DFT results

Within r2SCAN+rVV10, a-(Al₂O₃)₀.₅₆₅(P₂O₅)₀.₁₅₇(B₂O₃)₀.₁₃(SiO₂)₀.₁₄₈ (remark: a learned potential made the glass; this method failed its lab check; its conductivities tend to be low) is found to have a Allen-Feldman thermal conductivity (600 K) of 1.31 W/(m K). amorphous As28Sb23Se25Te24 was studied in r2SCAN+rVV10 (remark: a learned potential made the glass), where its density equals 5.275 g/cm³, its Young's modulus equals 18.888 GPa, its mean coordination equals 2.593, its mean bond length equals 2.651 Å and its formation energy equals -0.015 eV/atom. a-(SnO₂)₀.₈₄₄(Al₂O₃)₀.₁₅₆ was studied in r2SCAN+rVV10 (remark: a learned potential made the glass; this method failed its lab check; its conductivities tend to be low), where its Allen-Feldman thermal conductivity (600 K) equals 1.01 W/(m K). An I substitutional on O in a-O₆₆.₆₇Zr₃₃.₃₃ was studied in HSE (remark: this method missed its lab check; a learned potential made the glass; only 2 of 6 sites gave a value), where its standard deviation over sites of the vertical level above valence band (charge -1 to 0) equals 0.29 eV. Within r2SCAN+rVV10, a-C₄₈B₄₂H₁₀ (density 1.727 g/cm³) (remark: a learned potential made the glass; this method failed its lab check; its conductivities tend to be low) is found to have a Allen-Feldman thermal conductivity (100 K) of 0.383 W/(m K), a Allen-Feldman thermal conductivity (150 K) of 0.654 W/(m K), a Allen-Feldman thermal conductivity (200 K) of 0.905 W/(m K), a Allen-Feldman thermal conductivity (250 K) of 1.12 W/(m K), a Allen-Feldman thermal conductivity (400 K) of 1.53 W/(m K) and a Allen-Feldman thermal conductivity (500 K) of 1.68 W/(m K). a-(SnO₂)₀.₄₃₄(In₂O₃)₀.₂₀₅(HfO₂)₀.₃₆₁ was studied in r²SCAN (remark: a learned potential made the glass), where its static dielectric constant equals 16.795. A N interstitial defect in a-O₇₁.₄₃Ta₂₈.₅₇ was studied in HSE (remark: this method missed its lab check; a learned potential made the glass), where its standard deviation over sites of the vertical level above valence band (charge -3 to -2) equals 0.19 eV. Within r2SCAN+rVV10, a-C₄₂B₃₃H₂₅ (density 2.004 g/cm³) (remark: a learned potential made the glass; this method failed its lab check; its conductivities tend to be low) is found to have a Allen-Feldman thermal conductivity (600 K) of 1.77 W/(m K).